Hf8Pt (I4/mmm, No. 139) | PBEsol | theoretical electronic band gap 0.00 eV